First-principles data

When Zr₂GeO₆ (P2/c) is calculated with r²SCAN, the density ρ is 6.00 g/cm3 and the crystal binding energy relative to isolated atoms is 6.66 eV atom⁻¹.

When InRhTiO₅ (P2₁/c) is calculated with r²SCAN, the calculated lowest direct bandgap is 1.74 eV.

When V2Pd4Au3 (Immm) (u: 4.5, double counting: fixed, bands: pbesol, kelvin: 600) is calculated with PBEsol+DMFT at 600 K with U = 4.5 eV and a fixed double counting, the smaller of the magnetic-ion shares of the valence and conduction band edge states in DMFT, taken as 0 when no gap exists or a wide band sets it is 0.00 %.

When BaInAlSi (I4/mmm) is calculated with r²SCAN, the heat of formation is -0.27 eV atom⁻¹.

We ran r²SCAN on Mn (I4̄3m) and found that its heat of formation is 0.12 eV atom⁻¹. Experiment gives Mn (β, P4332) a formation enthalpy of 2 kJ/mol (298 K).

When Ag2HfGeO5 (P21/c) is calculated with r²SCAN+rVV10, the magnetization M is 0.00 μB/atom.

When TaCo₄Ge₄ (P2₁) is calculated with r²SCAN, the volume is 13.9 Å3/atom.

We ran r²SCAN on Ba₃ScInN₄ (C2/c) and found that its heat of formation is -0.84 eV atom⁻¹.

We ran r²SCAN+rVV10 on HgBeO₂ (Pna2₁) and found that its density ρ is 9.31 g/cm3, its energy relative to competing phases is 132 meV/atom and its crystal binding energy relative to isolated atoms is 4.18 eV atom⁻¹.

We ran r²SCAN, by a search for non-collinear orders on Ba₃SrTa₂Mo₂O₁₂ (Pn3̄m) and found that its M_tot (noncollinear) is 0.00 μB per formula unit.

When W3SiN5 (P-3) is calculated with r²SCAN, the volume is 10.8 Å3/atom.

When Ta₄MnC₃ (P6₃/mmc) is calculated with r²SCAN, the heat of formation is -0.55 eV atom⁻¹.

We ran r²SCAN on LaYb2N3 (P63/mmc) and found that its density ρ is 9.78 g/cm3, its energy relative to competing phases is 51 meV/atom, its crystal binding energy relative to isolated atoms is 5.23 eV atom⁻¹ and its DOS at the Fermi level is 0.26 per eV per atom.

We ran r²SCAN on Nb2V4InSn (Pmmn) and found that its bulk elastic modulus is 129 GPa.

When CaLa₃Mg₅ (P6̄m2) is calculated with r²SCAN, the volume is 30.2 Å3/atom.

When TeO₃ (C2) is calculated with r²SCAN, the density ρ is 5.66 g/cm3, the energy relative to competing phases is 302 meV/atom and the crystal binding energy relative to isolated atoms is 3.33 eV atom⁻¹. Measurements on TeO3 (R-3c) find a density of 5.07 g/cm³.

We ran r²SCAN on Hf₂Se₅ (P2₁/m) and found that its heat of formation is -1.33 eV atom⁻¹.

When GeSb₂S₇ (P6₃cm) is calculated with r²SCAN+rVV10, the magnetization M is 0.00 μB/atom.

We ran r²SCAN+rVV10 on WRh₃As₅ (P2₁) and found that its heat of formation is -0.40 eV atom⁻¹.

We ran r²SCANh on LiAgBeSiS₄ (Pc) and found that its calculated lowest direct bandgap is 4.38 eV and its density ρ is 3.14 g/cm3.

We ran r²SCAN on NiPdGe (P6̄2m) and found that its density ρ is 9.84 g/cm3, its energy relative to competing phases is 42 meV/atom, its crystal binding energy relative to isolated atoms is 4.61 eV atom⁻¹ and its DOS at the Fermi level is 0.26 per eV per atom. Experimentally, NiPdGe (PbFCl type, P4/nmm) has a density of 9.74 g/cm³ (X-ray density, X-ray diffraction).

When cubic pyrochlore Bi₂Ti₂O₇ is calculated with r²SCANh, the calculated VBM–CBM gap is 3.78 eV. As measured, it has a band gap of 2.9 eV (powder).

We ran r²SCAN on LiCo₂Ge (Fm3̄m) and found that its modulus of elasticity in shear is 105 GPa and its elastic modulus is 249 GPa.

When SrZrNSF (Pmmn) is calculated with r²SCAN, the bulk elastic modulus is 92 GPa.